{"compound": "H atom transfer from adsorbed CH₂NHC to the Si-terminated CoSi₂(111) surface, leaving CH₂NC*", "method": "RPBE//rev-vdW-DF2", "remark": "not checked against measurements", "reaction energy E_rxn, non-interacting separate adsorbates [eV]": 0.35}
{"compound": "H transfer to the surface, AlH₂(N(CH₃)₂)* → AlH(N(CH₃)₂)* + H*, on Al-terminated Al₃Ta(110)", "method": "RPBE//rev-vdW-DF2", "remark": "this method puts whole depositions too far uphill", "reaction energy E_rxn, non-interacting separate adsorbates [eV]": 0.62}
{"compound": "dissociation of adsorbed CCCC into 2 adsorbed C2 on Rh(111)", "method": "rev-vdW-DF2", "remark": "not checked against measurements", "reaction energy E_rxn, non-interacting separate adsorbates [eV]": 0.17}
{"compound": "reaction Ru(dmbd)(CO)3* + O* → Ru(CO)3* + CH3C(CH2)C(CH2)(CH3)O* on Ru(10-11)", "system": "dmbd: 2,3-dimethylbutadiene", "method": "r2SCAN+rVV10//rev-vdW-DF2", "remark": "this method puts whole depositions too far uphill; a ligand is bound by another atom than usual", "reaction energy E_rxn, non-interacting separate adsorbates [eV]": 0.85}
{"compound": "SiH₃F* ⟶ SiH₂F* + H* dissociation on the mixed Ru/Si-terminated (110) facet of RuSi (CsCl type)", "method": "optB88-vdW//rev-vdW-DF2", "remark": "not checked against measurements", "reaction energy E_rxn, non-interacting separate adsorbates [eV]": 0.01}
{"compound": "the reaction SiCl2I* → SiCl2* + I* on Si/Ti-terminated C54-TiSi2(131) (axes a < b < c)", "method": "rev-vdW-DF2", "remark": "not checked against measurements", "reaction energy E_rxn, non-interacting separate adsorbates [eV]": -0.96}
{"compound": "reaction CHCHC* → C2H2* + C* on Si-terminated hexagonal MoSi2(10-11)", "method": "rev-vdW-DF2", "remark": "not checked against measurements", "reaction energy E_rxn, non-interacting separate adsorbates [eV]": 0.20}
{"compound": "O atom transfer from adsorbed RuO₃ to the Al-terminated RuAl(100) surface, leaving RuO₂*", "method": "RPBE//rev-vdW-DF2", "remark": "this method puts whole depositions too far uphill", "reaction energy E_rxn, non-interacting separate adsorbates [eV]": -1.14}
{"compound": "TaBr* → Ta* + Br* on Si-terminated TaSi₂(10-12)", "method": "rev-vdW-DF2", "remark": "this method puts whole depositions too far uphill", "reaction energy E_rxn, non-interacting separate adsorbates [eV]": 1.18}
{"compound": "elementary step Ni(CH₂CHCH₂)(CH₂CHCH)* → Ni(CH₂CHCH₂)* + CH₂CHCH* on Ni-terminated δ-phase Ni₂Si(100) (b < a < c setting)", "method": "optB88-vdW//rev-vdW-DF2", "remark": "this method puts whole depositions too far uphill", "reaction energy E_rxn, non-interacting separate adsorbates [eV]": 0.00}
{"compound": "CH₃CH₂CHC(ads) → CH₃CHCHC(ads) + H(ads) on TiN(100) with mixed N/Ti termination", "method": "RPBE//rev-vdW-DF2", "remark": "not checked against measurements", "reaction energy E_rxn, non-interacting separate adsorbates [eV]": 1.13}
{"compound": "borophosphosilicate glass (BPSG) with 3 B and 2 P atoms per 14 Si atoms (Si₂₈B₆P₄O₇₅ cell)", "system": "reaction P-O + HF → P-F + H-O of one molecule with one P-O bond, one typical site, d(P–O) = 1.57 Å, ∠P–O–Si = 134°, attacked P coordination 4 O, leaving O coordination 1 P + 1 Si", "method": "r2SCAN+rVV10", "remark": "this method missed its lab check on reaction energies; the glass is a bond-switching model", "overall reaction energy from the free gas molecule and guest-free glass to the product (negative if downhill) [eV]": -0.26}
{"compound": "elementary step CH₂CHCH₂* + O* → CH₂CHCH* + OH* on Ir(211)", "method": "r2SCAN+rVV10//rev-vdW-DF2", "remark": "not checked against measurements", "reaction energy E_rxn, non-interacting separate adsorbates [eV]": 0.17}
{"compound": "clean Pt(111) surface", "system": "reaction BuSH → C4H9S* + H* (by C-H scission; BuSH = butanethiol), 1.07 nm² supercell", "method": "r2SCAN+rVV10", "remark": "not checked against measurements; its electronic state is in doubt", "reaction energy before product desorption, relative to the separated reactants, with the surface annealed [eV]": -2.07}
{"compound": "wurtzite CoO(0001) with 5.7 bridging OH per nm² (a model of cobalt's native oxide)", "system": "reaction [C5H7O2]* + MoCl5 → Cl* + [C5H7O2]MoCl4* at a full inhibitor layer of acetylacetone (enol) (bound by Hacac + OH* → C5H7O2* + H2O; 2.8 per nm²), 1.40 nm² cell", "method": "HSE06-D3(BJ)//r2SCAN+rVV10", "remark": "not checked against measurements", "ΔE_rxn (separated reactants → adsorbed products) [eV]": -1.55}
{"compound": "SiBrN(CH₃)₂(ads) → SiN(CH₃)₂(ads) + Br(ads) on TiSi(210) (Si termination, b < c < a setting)", "method": "r2SCAN+rVV10//rev-vdW-DF2", "remark": "not checked against measurements", "reaction energy E_rxn, non-interacting separate adsorbates [eV]": -0.03}
{"compound": "a-Al₂O₃ with a surface OH coverage of 7.2 per nm²", "system": "reaction Mo(CO)6 → Mo(CO)5* + CO at a full inhibitor layer of butylamine (bound by BuNH2 + OH* → C4H10N* + H2O; 3.6 per nm²), 1.11 nm² supercell", "method": "rev-vdW-DF2//r2SCAN+rVV10", "remark": "not checked against measurements; one patch of a glass that a learned potential made; the slab has a lower form", "ΔE_rxn (separated reactants → adsorbed products) [eV]": 0.93}
{"compound": "dimerized Si(100)-(2×1) slab bearing one NH₂ per dimer along one side of the row and one H per dimer along the other", "system": "reaction Si-H* + aniline → Si-NHPh* + H2, 1.18 nm² supercell", "method": "r2SCAN+rVV10", "remark": "not checked against measurements", "ΔE_rxn (separated reactants → adsorbed products) [eV]": -0.56, "overall energy change of reaction from isolated reactants to isolated products [eV]": -0.52, "byproduct desorption energy, E_des [eV]": 0.05}
{"compound": "a-Si₃N₄ with 4.3 NH₂/nm² and 4.3 NH/nm²", "system": "reaction N-H* + SiHCl3 → N-SiHCl2* + HCl, 1.16 nm² supercell", "method": "optB88-vdW//r2SCAN+rVV10", "remark": "not checked against measurements; its edge-sharing tetrahedra may be unusually reactive; one patch of a glass that a learned potential made; the slab has a lower form", "overall energy change of reaction from isolated reactants to isolated products [eV]": -0.20}
{"compound": "reaction H2* → 2 H* on Ni/Si-terminated NiSi(111) precovered with 10.4 Si per nm²", "system": "surface cell area 1.16 nm²", "method": "optB88-vdW//rev-vdW-DF2", "remark": "not checked against measurements", "reaction energy E_rxn, non-interacting separate adsorbates [eV]": -1.27}
{"compound": "SiH₂I(ads) → SiH₂(ads) + I(ads) on CoSi(100) with mixed Co/Si termination", "method": "optB88-vdW//rev-vdW-DF2", "remark": "not checked against measurements", "reaction energy E_rxn, non-interacting separate adsorbates [eV]": 0.18}
{"compound": "aminated m-HfO₂(001) (3.8 bridging NH₂/nm², 3.8 bridging OH/nm²)", "system": "etch step *Hf + *OH + HF(g) + HF(g) → *Hf-F + HF(g) + H2O(g) (HF turning OH into H2O, with a second HF as the proton's relay), 1.06 nm² surface cell", "method": "RPBE//r2SCAN+rVV10", "remark": "not checked against measurements; other bonds change too; the surface is metastable, as it has a lower form", "ΔEr from isolated reactants to desorbed products [eV]": -0.50, "energy change from the separated reactants to the products as adsorbed, desorption not included [eV]": -1.16, "co-desorption energy of the two gaseous products [eV]": 0.66}
{"compound": "the reaction SiSiSi* → Si2* + Si* on Mo(321)", "method": "rev-vdW-DF2", "remark": "not checked against measurements; an adsorbate's atoms are at most weakly bonded to each other", "reaction energy E_rxn, non-interacting separate adsorbates [eV]": -0.11}
{"compound": "reaction Hf(N(CH3)2)2* → Hf(N(CH3)2)* + N(CH3)2* on Si-terminated HfSi(210) (axes b < c < a)", "method": "RPBE//rev-vdW-DF2", "remark": "this method puts whole depositions too far uphill", "reaction energy E_rxn, non-interacting separate adsorbates [eV]": 0.94}